When gaseous WCl5(py)⁺ (singlet, cation of: pentachloro(pyridine)tungsten) is calculated with ωB97X-D3(BJ), the shortest distance from the central tungsten atom to a ligand chlorine atom is 2.198 Å, the max. central atom-ligand distance d(W-Cl) is 2.249 Å, the W–N distance is 2.284 Å, the smallest angle between two W–Cl bonds at the same W atom is 89 °, the largest Cl–W–Cl bond angle is 167 ° and the narrowest Cl–W–N angle is 84 °.